When Y$_{3}$CuO$_{5}$ [P2$_{1}$/m, monoclinic] is calculated with r2SCAN+rVV10, the volume is 15.1 Å³ per atom.

We ran r2SCAN+rVV10 on Ba$_{2}$GeTe$_{2}$Se$_{2}$ [Pnma, orthorhombic] and found that its density is 5.28 g/cm³, its energy above competing phases is 41 meV/atom and its cohesive energy is 4.10 eV/atom.